Simulation summary

reduced-density amorphous InGaZnO₄ (ρ = 5.53 g cm⁻³), O atom (bonded to 2 In and 1 Ga; 2.76 Å from the defect) at an O vacancy holding two H (charge 0; as two H on metals; the missing O was bonded to 3 In and 1 Ga; nearest metals Ga at 1.9 Å, In at 2.3 Å, In at 2.4 Å, In at 2.8 Å and In at 3.6 Å) by r²SCAN (remark: such values missed their lab check; a learned potential made the glass; includes a lasting rearrangement of the glass; the sign means little, as η is near 1) => ¹⁷O quadrupole coupling C_Q (eQV_zz/h) 4.36 MHz, electric field gradient asymmetry parameter 0.92
bcc Mo Σ5 (310)[001] symmetrical tilt grain boundary containing Cl, substituting for Mo, 1.27 solute atoms per nm² by PBEsol + Landauer transport (remark: the same calculation in r2SCAN missed its lab check on pure metals' clean boundaries; may not be converged) => RA_doped − RA_clean 0.184 fΩ m², resistance-area product 0.822 fΩ m², mean electron reflectivity 51.0 %, Landauer conductance divided by cross-sectional area 0.6204 ×10¹⁵ S/m²
BiSbTe₃ [P2/m, #10], Zr incorporated on the Bi sublattice, an ordered alloy by DD-RSH-CAM (remark: a further charge may be stable; this method missed its lab check) => maximum stable charge state, q_max 1 e, lowest stable charge state q 0.00 e
the aqueous cleavage of the Si-N bond of SiF3-N(SiH3)2 (a cluster model of silicon nitride) by HF2⁻, 3 further explicit waters, etchant at 1 mol/L, associative path by ωB97M-V/C-PCM//B3LYP-D4 (remark: this method missed its lab check; ωB97M-V's Si-N barriers are far below those from measured etch rates) => Gibbs free energy of activation ΔG‡ at 25 °C for the greatest climb from the reactants or any previously reached minimum 32.4 kJ/mol, log10 k (Eyring, per bond, k in s⁻¹, 25 °C, 1 M etchant) 7.1
ZrO₂:Ce (Pca2₁, Ce on 6.25% of cation sites), (111) film at -3% biaxial strain, one quasi-random Zr30Ce2O64 cell, uniform polarization reversal with the polar and spacer layers swapping roles by GGA-PBEsol (remark: the same calculation in r2SCAN+rVV10 missed its lab check; real films switch at far lower fields) => theoretical intrinsic coercivity from the steepest slope of the polarization-reversal path, forward 8.1 MV/cm, theoretical intrinsic coercivity from the steepest slope of the polarization-reversal path, backward 8.1 MV/cm
12.5 cat.% La-doped tetragonal (P42/nmc) ZrO₂ with charge-compensating vacancies on 3.12% of the oxygen sites and the dopants filling consecutive cation planes perpendicular to the c axis of the polar phase, stress-free, Zr28La4O62 cell by r²SCAN (remark: not checked against measurements; the tetragonal cell is distorted, and is tetragonal only on average) => shortest axis of the pseudocubic unit cell 5.164 Å, second-longest pseudocubic lattice parameter 5.217 Å, longest cell edge in the pseudocubic setting 5.224 Å
Zr-substituted Al₀.₇₅Sc₀.₂₅N in the zinc blende structure, 18.8% of cation sites, charge-balanced by empty cation sites (6.25% of cation sites), stress-free, one quasi-random Al24Sc12Zr9N48 cell by r2SCAN+rVV10 (remark: not checked against measurements) => a-axis lattice parameter 4.609 Å
C dangling bond (backed by three Si, a C adatom over a second-layer C) near the interface of nitrided SiO2 on the polar faces of 4H-SiC, 0.4 Å into the amorphous SiO2 from interface 1, the Si face, (0001), of 4H-SiC against nitrided SiO2 by HSE (remark: one site in one model; this method missed its lab check) => Fermi level above the 4H-SiC VBM at which charge states +1 and 0 have equal formation energy 2.53 eV, EC − ε(+1/0) of 4H-SiC 0.61 eV, defect level (+1/0) above EV of a-SiO₂ 5.09 eV, thermodynamic transition level (+1/0), energy below the conduction band minimum of amorphous SiO₂ 2.39 eV
wurtzite GaN with Si on 12.5% of the cation sites and compensating vacancies on 4.17% of the cation sites, stress-free, one quasi-random Ga40Si6N48 cell, uniform polarization reversal through the layered hexagonal structure by r2SCAN+rVV10 => transition-state cell volume normalised by the number of cation sites 21.59 Å3, lattice parameter ratio c/a of the transition-state structure 1.447, calculated VBM–CBM gap (at the transition state) 2.0 eV
yttrium aluminum garnet (Y₃Al₅O₁₂), In incorporated on the Y sublattice by r²SCAN => nearest-neighbour distance dNN of In (neighbour: O), charge +1 2.19 Å, In off-site displacement, q = +1 0.26 Å, nearest-neighbour distance dNN of In (neighbour: O), charge 0 2.24 Å, In off-site displacement, q = 0 0.00 Å
gas-phase protolysis ScCp3 + HI → ScCp2I + CpH by transition-state theory with Eckart tunneling on r2SCAN-D4//ωB97X-D3(BJ) (remark: the same calculation in ωB97M-V missed its lab check on rates) => log10 of the high-pressure-limit rate constant (cm³ molecule⁻¹ s⁻¹) at 100 °C -13.3, log10 of the high-pressure-limit rate constant (cm³ molecule⁻¹ s⁻¹) at 200 °C -13.3, log10 of the high-pressure-limit rate constant (cm³ molecule⁻¹ s⁻¹) at 300 °C -13.3, log10 of the high-pressure-limit rate constant (cm³ molecule⁻¹ s⁻¹) at 400 °C -13.2
Ru(0001), with a quarter layer of O in hcp hollows (2×2), surface Ru atom (bonded to H, O and 9 Ru, and to N of the adsorbate; 0.9 Å below the adsorbate-free surface's top heavy atom) beside the adsorbed product of the step NH3 → NH2* + H* (NH3 dissociates at a bond to H), coverage 0.99 per nm² by r2SCAN+rVV10 (remark: the product may have lower forms) => r(Ru-H) 1.82 Å, r(Ru-O) 2.06 Å, shortest Ru–Ru bond 2.59 Å, maximum Ru–Ru bond length 2.91 Å, Ru–N bond length to the adsorbate 2.14 Å
the gas-phase dissociative ionization e⁻ + MoO2H2 → Mo(O)H2 + O⁺ + 2 e⁻ by CCSD(T)//ωB97X-D3(BJ) (remark: not checked against measurements; a large triples correction) => thermochemical threshold at 0 K 20.15 eV
elementary step SiF₂CH₃* + * → CH₃* + SiF₂* on Si-terminated NiSi₂(111) by harmonic transition-state theory on optB88-vdW//rev-vdW-DF2 (remark: the same calculation in rev-vdW-DF2 missed its lab check on barriers) => log₁₀ of the forward rate constant kf (s⁻¹) at 200 °C -5.2, log₁₀ of the forward rate constant kf (s⁻¹) at 300 °C -2.2, log₁₀ of the forward rate constant kf (s⁻¹) at 400 °C -0.1, log10 of the reverse rate constant in s⁻¹ at 300 °C, per site at unit coverages 0.4
V_O near the interfaces of a Hf₀.₅Zr₀.₅O₂/SiO₂ bilayer on Si(001), 0.1 Å into the amorphous SiO2 from interface 3, the second interface of SiO2 with Hf0.5Zr0.5O2, at a site bonded to 2 Hf + 1 Zr by TASK (remark: one site in one model; the same calculation in HSE06 missed its lab check) => (+1/0) charge transition level above the Si VBM 0.31 eV
gas-phase dissociation ZnEt(NMe2) → Zn(NMe2) + C2H5 by CCSD(T)//ωB97X-D3(BJ) (remark: not checked against measurements) => bond dissociation energy at 0 K 3.11 eV
formation of NiCl and SiH₃Cl from NiCl₂ and SiH₃ via gas-phase abstraction by ωB97X-D3(BJ) => partial atomic charge (Hirshfeld) on Ni in product 1 0.33 e, length of the new silicon–chlorine bond in the second reaction product 2.05 Å, Mayer bond index for the Si-Cl bond formed in the second product 1.13, net charge on Si in the second product from Hirshfeld population analysis 0.34 e
layered hexagonal AlN (layers constrained to be planar) with 16.7% of the cations replaced by B atoms that fill adjacent basal planes one after another, stress-free, Al40B8N48 cell by r2SCAN+rVV10 => mean net Bader charge of Al 2.51 e, mean net Bader charge of B 2.23 e, mean net Bader charge of N -2.46 e
the gas-phase dissociation SiMe3(iPr)⁺ → SiMe3 + iPr⁺ by ωB97M-V//ωB97X-D3(BJ) (remark: not checked against measurements) => energy change on dissociation at 0 K 2.47 eV
surface decomposition of Rh(CH₂CHCHCH₂)* to Rh* + CH₂CHCHCH₂* over Rh(211) by rev-vdW-DF2 (remark: this method puts whole depositions too far uphill) => ΔE_rxn (species adsorbed separately) -0.09 eV
HfZrO₄ [Pc, #7], Cu incorporated on the Hf sublattice, polar orthorhombic phase, Hf and Zr in alternate (001) planes, charge +2, spin 3/2, about C1 symmetry, nucleus: O with 2 Hf at 2.09 to 2.14 Å, 1 O at 2.19 Å and 1 Zr at 2.19 Å, 5.66 Å from the atom with the most spin by HSE (remark: a lower, rearranged state exists) => isotropic ¹⁷O HFCC -19.7 MHz, anisotropic ¹⁷O hyperfine coupling constant b (A∥ = a + 2b) -19.4 MHz, CQ(¹⁷O) -4.90 MHz, asymmetry parameter η 0.15, integrated spin magnetization in the atom's Voronoi volume 0.351 electrons, s-projected spin magnetization within the atom's PAW sphere 0.010 electrons
InP (F-43m) with Si on 3.12% of the P sites (6.1×10²⁰ cm⁻³), periodic array of neutral dopants, at the undoped r2SCAN+rVV10 lattice, no spin-orbit coupling by LAK on r2SCAN geometries (remark: not checked against measurements) => doping shift ΔEv of the lowest-energy component of the split VB edge -0.486 eV, spectral weight in the lowest-energy level arising from valence band edge splitting 12 %, doping-induced shift of the second-lowest VBM-derived level 0.153 eV, spectral weight of the second-lowest VBM-derived level 87 %
the aqueous cleavage of the Si-Si bond of SiH(OH)-Si on an edge of a ten-atom cage cut from silicon and capped with H, as on a (100) face (a cluster model of silicon) by OH⁻, 3 further explicit waters, etchant at 1 mol/L, associative path by ωB97M-V/SMD//B3LYP-D4 (remark: this method missed its lab check) => relative electronic energy of the pre-reactive complex (separated reactants set to zero) -85.3 kJ/mol, relative electronic energy of TS1 (Si–O formation and H transfer, separated reactants set to zero) -37.2 kJ/mol, electronic energy of the first intermediate (adduct) relative to the separated reactants -76.3 kJ/mol, E_elec of the Si–Si cleavage transition state TS2 relative to the sum of the isolated reactant energies -61.3 kJ/mol, ΔE_elec of INT2 (bond broken, new group on the center) vs. separated reactants -98.8 kJ/mol, relative electronic energy of TS3 (H transfer, separated reactants set to zero) -69.2 kJ/mol
beta-Ga2O3 [C2/m], Cr on Ga's site, charge +1, spin 1, on the Ga site with 6 O at a mean 2.00 Å, about Cs symmetry, nucleus: Ga with 6 O at 1.93 to 2.10 Å, 3.06 Å from the atom with the most spin, mean of 2 alike by r2SCAN on HSE06 geometries => ⁶⁹Ga quadrupole coupling constant 15.7 MHz, integrated spin magnetization in the atom's Voronoi volume 0.007 electrons
loss of OH from gas-phase B(OH)₃⁺ to form B(OH)₂⁺ by ωB97M-V//ωB97X-D3(BJ) (remark: not checked against measurements) => energy change on dissociation at 0 K 1.39 eV
O-modified Cl:Si₀.₅Ge₀.₅(100)-(2×1) (0.8 O adsorbed per nm², initially one Cl per dimer atom), reaction 1/2 O2(g) → O(surface), 1.23 nm² cell by r2SCAN+rVV10 (remark: this method missed its lab check on metals; a rebuilt layer, which a real surface needn't reach; one random arrangement of the alloy) => average ΔE of reaction over the coverage range from zero to the present coverage -3.71 eV
β-Si₃N₄ [P6₃/m, #176], Si antisite on the N site, charge +2, spin 1/2, on the N site with 3 Si at a mean 1.73 Å, about C1 symmetry, nucleus: Si with 4 N at 1.71 to 1.87 Å, 2.91 Å from the atom with the most spin by PBEsol on HSE06 geometries => integrated spin magnetization in the atom's Voronoi volume 0.007 electrons
the gas-phase dissociation ZrCl⁻ → Zr + Cl⁻ by ωB97M-V//ωB97X-D3(BJ) (remark: not checked against measurements; an atom's spin-orbit lowering may be too small) => energy change on dissociation at 0 K 2.18 eV
4H-SiC [P63mc], B on Si's site next to a vacancy of Si, on the hexagonal site of Si and the hexagonal site of Si, net spin 1 μB at charge 0 and 0 μB at charge -1 by r²SCAN (remark: the same atoms are lower as another defect; may be a broken-symmetry spin state; the spin is unsure; from an extrapolated curve; such barriers missed their lab check, and real ones can be far lower) => Eb,n (classical, CC diagram, q = 0 before capture) 1.12 eV, classical hole trapping barrier from configuration-coordinate potential energy curves, defect charge -1 before capture 0.11 eV
otherwise H-covered Si(001)-2×1, reaction SiH3* + H* → SiH2* + H2(g) (elimination from an adsorbed fragment; the group's H leaves with the other site's H) at the two atoms of one dimer (Si-SiH3 and Si-H), 2.36 nm² cell by rev-vdW-DF2//r2SCAN+rVV10 (remark: not checked against measurements) => ΔE_rxn (separated products, best site found) 1.30 eV
vitreous GeO₂, reaction Ge-O + HF → Ge-F + H-O of one molecule with one Ge-O bond, mean over 3 typical bonds by r2SCAN on r2SCAN+rVV10 geometries (remark: barely checked against measurements; a learned potential made the glass; probably about 0.2 eV too low, to judge by coupled cluster on molecules; at some sites the attacked bond doesn't fully break) => TS energy (relative to the isolated molecule and bare glass) 0.53 eV, activation barrier ΔE‡ referenced to the molecule's most stable precursor state at the bond 0.89 eV
gas-phase ion-pair formation e⁻ + aniline → Ph⁺ + NH2⁻ + e⁻ by B2GP-PLYP-D3(BJ)//ωB97X-D3(BJ) (remark: not checked against measurements) => thermochemical threshold at 0 K 11.93 eV